Simulation summary

r2SCAN run on a-InGaZnO₄ model prepared by cooling at 3 K/ps, O atom (bonded to 2 In and 2 Zn; 3.84 Å from the defect) at interstitial H (charge +1; as a hydroxyl; nearest metals Ga at 2.3 Å, Ga at 2.7 Å, In at 2.8 Å, Zn at 2.9 Å and In at 3.0 Å) (remark: not checked against measurements; a learned potential made the glass; includes a lasting rearrangement of the glass; without the cell's charged background, about 0.2 eV higher per unit of positive charge; with the core hole its sign may differ) finished: ΔEB(O 1s, initial state) with respect to the pristine-film O average = 0.28 eV, initial-state O 1s core-level binding energy shift relative to the same atom in the defect-free structure = 0.13 eV